{"formula": "Ti5Se4", "sg": "#87", "xc": "G0W0 from r²SCAN", "G0W0 electron lifetime at 2 eV [fs]": 3.9, "G0W0 electron inelastic mean free path at 2 eV [nm]": 0.4, "G0W0 electron inelastic mean free path at 5 eV [nm]": 0.4, "G0W0 hole lifetime at 2 eV [fs]": 4.0, "inelastic mean free path (IMFP) of 2 eV holes from G₀W₀ [nm]": 0.8}
{"formula": "RhCa3C4", "sg": "#71", "case": "start: r²SCAN", "xc": "G0W0 from r²SCAN", "G0W0 electron lifetime at 2 eV [fs]": 2.72, "G0W0 electron inelastic mean free path at 2 eV [nm]": 0.8, "G0W0 hole lifetime at 2 eV [fs]": 4.3, "inelastic mean free path (IMFP) of 2 eV holes from G₀W₀ [nm]": 1.3, "G0W0 electron inelastic mean free path at 5 eV [nm]": 0.5}
{"formula": "spinel Rh2CuSe4", "xc": "G0W0 from r²SCAN", "G0W0 electron lifetime at 2 eV [fs]": 4.8, "G0W0 electron inelastic mean free path at 2 eV [nm]": 1.8, "G0W0 electron inelastic mean free path at 5 eV [nm]": 2.6, "G0W0 hole lifetime at 2 eV [fs]": 3.0, "inelastic mean free path (IMFP) of 2 eV holes from G₀W₀ [nm]": 0.38}
{"formula": "AuSi", "sg": "P63/mmc", "xc": "G0W0 from r²SCAN", "G0W0 electron lifetime at 2 eV [fs]": 8.7, "G0W0 electron inelastic mean free path at 2 eV [nm]": 10.9, "G0W0 electron inelastic mean free path at 5 eV [nm]": 2.1, "G0W0 hole lifetime at 2 eV [fs]": 11.1, "inelastic mean free path (IMFP) of 2 eV holes from G₀W₀ [nm]": 9.2}
{"formula": "ordered Hf0.5Zr1.5C", "sg": "#164", "xc": "G0W0 from r²SCAN", "G0W0 electron lifetime at 2 eV [fs]": 3.8, "G0W0 electron inelastic mean free path at 2 eV [nm]": 2.2, "G0W0 electron inelastic mean free path at 5 eV [nm]": 0.44, "G0W0 hole lifetime at 2 eV [fs]": 2.2, "inelastic mean free path (IMFP) of 2 eV holes from G₀W₀ [nm]": 0.5}
{"formula": "MgAu2", "sg": "Pnma", "case": "start: r²SCAN", "xc": "G0W0 from r²SCAN", "G0W0 electron lifetime at 2 eV [fs]": 13.0, "G0W0 electron inelastic mean free path at 2 eV [nm]": 13.3, "G0W0 hole lifetime at 2 eV [fs]": 12.1, "inelastic mean free path (IMFP) of 2 eV holes from G₀W₀ [nm]": 9.0, "G0W0 electron inelastic mean free path at 5 eV [nm]": 3.31}
{"formula": "Al4RhNi3", "sg": "#123", "xc": "G0W0 from r²SCAN", "G0W0 electron lifetime at 2 eV [fs]": 8.0, "G0W0 electron inelastic mean free path at 2 eV [nm]": 6.5, "G0W0 electron inelastic mean free path at 5 eV [nm]": 2.8, "G0W0 hole lifetime at 2 eV [fs]": 6.0, "inelastic mean free path (IMFP) of 2 eV holes from G₀W₀ [nm]": 1.1}
{"formula": "ordered HgSe0.5S0.5", "sg": "#115", "xc": "G0W0 from r²SCAN", "G0W0 electron lifetime at 2 eV [fs]": 29.6, "G0W0 electron inelastic mean free path at 2 eV [nm]": 19.0, "G0W0 electron inelastic mean free path at 5 eV [nm]": 6.6, "G0W0 hole lifetime at 2 eV [fs]": 13.7, "inelastic mean free path (IMFP) of 2 eV holes from G₀W₀ [nm]": 6.3}
{"formula": "ReTiSi", "sg": "#189", "xc": "G0W0 from r²SCAN", "G0W0 electron lifetime at 2 eV [fs]": 11.3, "G0W0 electron inelastic mean free path at 2 eV [nm]": 2.0, "G0W0 electron inelastic mean free path at 5 eV [nm]": 0.6, "G0W0 hole lifetime at 2 eV [fs]": 8.7, "inelastic mean free path (IMFP) of 2 eV holes from G₀W₀ [nm]": 1.8}
{"formula": "B27-titanium monoboride", "xc": "G0W0 from r²SCAN", "G0W0 electron lifetime at 2 eV [fs]": 5.7, "G0W0 electron inelastic mean free path at 2 eV [nm]": 1.9, "G0W0 electron inelastic mean free path at 5 eV [nm]": 0.3, "G0W0 hole lifetime at 2 eV [fs]": 5.1, "inelastic mean free path (IMFP) of 2 eV holes from G₀W₀ [nm]": 1.41}
{"formula": "MgY3C", "sg": "#221", "xc": "G0W0 from r²SCAN", "G0W0 electron lifetime at 2 eV [fs]": 4.4, "G0W0 electron inelastic mean free path at 2 eV [nm]": 1.0, "G0W0 electron inelastic mean free path at 5 eV [nm]": 0.4, "G0W0 hole lifetime at 2 eV [fs]": 2.6, "inelastic mean free path (IMFP) of 2 eV holes from G₀W₀ [nm]": 1.2}
{"formula": "RuTa4", "sg": "#166", "xc": "G0W0 from r²SCAN", "G0W0 electron lifetime at 2 eV [fs]": 9.9, "G0W0 electron inelastic mean free path at 2 eV [nm]": 3.9, "G0W0 electron inelastic mean free path at 5 eV [nm]": 0.6, "G0W0 hole lifetime at 2 eV [fs]": 5.9, "inelastic mean free path (IMFP) of 2 eV holes from G₀W₀ [nm]": 1.7}
{"formula": "Y4Se3S", "sg": "I4/mmm", "case": "start: r²SCAN", "xc": "G0W0 from r²SCAN", "G0W0 electron lifetime at 2 eV [fs]": 4.5, "G0W0 electron inelastic mean free path at 2 eV [nm]": 2.5, "G0W0 hole lifetime at 2 eV [fs]": 3.0, "inelastic mean free path (IMFP) of 2 eV holes from G₀W₀ [nm]": 1.9, "G0W0 electron inelastic mean free path at 5 eV [nm]": 0.7}
{"formula": "CdI2-type rhodium ditelluride", "xc": "G0W0 from r²SCAN", "G0W0 electron lifetime at 2 eV [fs]": 8.8, "G0W0 electron inelastic mean free path at 2 eV [nm]": 6.3, "G0W0 electron inelastic mean free path at 5 eV [nm]": 2.78, "G0W0 hole lifetime at 2 eV [fs]": 4.4, "inelastic mean free path (IMFP) of 2 eV holes from G₀W₀ [nm]": 1.3}
{"formula": "pašavaite (Pb2Pd3Te2)", "xc": "G0W0 from r²SCAN", "G0W0 electron lifetime at 2 eV [fs]": 8.6, "G0W0 electron inelastic mean free path at 2 eV [nm]": 3.8, "G0W0 electron inelastic mean free path at 5 eV [nm]": 1.7, "G0W0 hole lifetime at 2 eV [fs]": 8.6, "inelastic mean free path (IMFP) of 2 eV holes from G₀W₀ [nm]": 1.18}
{"formula": "Cr3GaC2", "sg": "P63/mmc", "xc": "G0W0 from r²SCAN", "G0W0 electron lifetime at 2 eV [fs]": 5.4, "G0W0 electron inelastic mean free path at 2 eV [nm]": 1.05, "G0W0 electron inelastic mean free path at 5 eV [nm]": 0.4, "G0W0 hole lifetime at 2 eV [fs]": 3.2, "inelastic mean free path (IMFP) of 2 eV holes from G₀W₀ [nm]": 0.9}